Task: estimate the PET-OMat-S (machine-learned potential) result for YAs2P (Pm).
Answer: formation enthalpy -0.7 eV per atom

Q: What does LAK give for Sr2Pb3GeSb3As (Cm) (remark: doubtful: it includes the strain energy of another functional's geometry)?
A: The formation enthalpy is -0.5 eV per atom.